Calculated properties

| formula | symmetry | case | theory | remark | workfunction [eV] |
|---|---|---|---|---|---|
| trigonal Sr2NiCu3Si2 (11-20) | P3m1, No. 156 | 10.2 Å film | WC | - | 2.86 |
| Mg2Ru2Sn | - | (100) film, about 10 Å thick (on the ordered crystal's own axes), with Zn for the outermost Mg | DFT-HSE06 | doubtful: the cells may be in different spin or electronic states, so their differences needn't come from the stated change | 4.28 |